First-principles data

SiH3SiH2 on Si-terminated IrSi(011) (cell axes b < a < c) pre-covered with 10.2 F/nm², A = 1.57 nm² / rev-vdW-DF2 (remark: the surface itself rearranges; the layer rearranges into a lower form than its reference; an adsorbed state may be short-lived; the layer has a lower arrangement that the search missed; the search may have missed a lower arrangement of the layer; may include a further rebuilding of the surface) / shortest bond from adsorbate Si to surface Ir: 2.33 Å / shortest bond from adsorbate H to surface Ir: 1.65 Å / longest Si-H bond length within the adsorbate: 1.85 Å / Si-Si bond length within the adsorbate: 2.37 Å
SiH4 on F-precovered Ir(211) (12.8 F/nm²), A = 1.09 nm² / rev-vdW-DF2 (remark: the layer rearranges into a higher form than its reference, and a lower one may exist; a pose with a barely broken bond is lower; an adsorbed state may be short-lived; it may split as it lands) / shortest bond from adsorbate Si to surface Ir: 2.42 Å / shortest bond from adsorbate H to surface Ir: 1.64 Å / longest Si-H bond length within the adsorbate: 1.89 Å